We ran a search for hops corrected in HSE06 (with a learned potential, which alone relaxed some or all structures) on YPaO4 (I41/amd) (ion: O, by: vacancy, directions: 3) (remark: here with no correction for the supercell's size) and found that its Em(V_O) for 3D percolation (HSE06) is 0.37 eV.